## InP, Co(In) defect
the study of a defect (r2SCAN+rVV10, against HSE06's band edges) results
defect formation energy at mid-gap under the most favorable growth conditions: 1.72 eV

## Ga2Te3 (Cc), Ni on Ga's site
the study of a defect (r2SCAN+rVV10, against HSE06's band edges) results
defect formation energy at mid-gap under the most favorable growth conditions: 0.63 eV
ΔH_f of the defect at E_F = E_VBM + E_g/2 on its energetically preferred site, in its most favorable growth limit: 0.62 eV

## Ag₂CdSiTeS₃ (Cm, #8), Ga(Si) defect
the study of a defect (r2SCAN, against HSE06's band edges) results
defect formation energy at mid-gap under the most favorable growth conditions: 0.02 eV

## MgHg2S3 (Imm2), interstitial Na
the study of a defect (r2SCAN+rVV10, against HSE06's band edges) results
defect formation energy at mid-gap under the most favorable growth conditions: 0.30 eV
energy to form the interstitial from its elemental reservoir at a mid-gap Fermi level: -1.53 eV

## YAl₇N₈ (Cm, #8), Be(Al) defect
the study of a defect (r2SCAN, against HSE06's band edges) results
defect formation energy at mid-gap under the most favorable growth conditions: 1.17 eV

## Sr2ZnS3 (Pnma), Na on Zn's site
the study of a defect (r2SCAN, against HSE06's band edges, with one trapped carrier's self-interaction removed) results
defect formation energy at mid-gap under the most favorable growth conditions: 0.18 eV

## wurtzite-derived Mg₂PN₃, Ru(P) defect
the study of a defect (r2SCAN, against HSE06's band edges) results
defect formation energy at mid-gap under the most favorable growth conditions: 3.32 eV

## ordered AgInSe₁.₅S₀.₅ (C2, #5), Cd(In) defect
the study of a defect (r2SCAN+rVV10, against HSE06's band edges) results
defect formation energy at mid-gap under the most favorable growth conditions: 0.67 eV